transition-state theory on optB88-vdW//r2SCAN+rVV10 gives the reaction [C4H9S]* + MoF6 → F* + [C4H9S]MoF5* at a full inhibitor layer of butanethiol (bound by BuSH → C4H9S* + ½ H2; 5.6 per nm²) on bare TiN(100) (1.78 nm² cell, gas at 10 Pa) (remark: not checked against measurements; from a constrained structure, not a true saddle; its electronic state is in doubt; the adsorbed precursor is ionized, so this holds only at about one per cell; the reference layer relaxed to a lower form; the top may be a constrained point on the way into the layer; with estimated vibrations) an Arrhenius activation energy of the reaction from the adsorbed state at 400 °C of 1.89 eV and a log k (base 10, k in s⁻¹) for the surface reaction from the adsorbed state at 400 °C of -2.0.